Simulation summary

[ωB97X-D3(BJ)] initial complex formed between IrCl3 and H2O2 in the gas phase before protolytic cleavage to Ir(OOH)Cl2 and HCl, multiplicity = 3: d(Ir–Cl) for the bond broken by the reaction = 2.26 angstrom, Mayer bond order for the iridium–chlorine bond that undergoes cleavage in the reaction = 0.89, d(H–O) for the bond broken by the reaction = 0.99 angstrom, Mayer bond order for the hydrogen–oxygen bond that undergoes cleavage in the reaction = 0.91, iridium–oxygen distance for the bond that the reaction forms = 2.09 angstrom, Mayer bond order (MBO) of the Ir–O bond created during the reaction = 0.45
[ωB97X-D3(BJ)] protolytic ligand substitution of IrCl3(g) with (CH3)2NNH2(g) that produces Ir(CH3N(CH3)NH)Cl2(g) and releases HCl(g): R_Ir–Cl (reacting bond in reactant 1) = 2.18 angstrom, Mayer bond index for the Ir-Cl bond that reacts in the first reactant = 1.14, Ir partial charge in the first reactant (Hirshfeld scheme) = 0.28 e, second reactant's reacting H–N bond length = 1.01 angstrom, Mayer bond order (MBO) of the reactive H–N bond in the second reactant = 0.99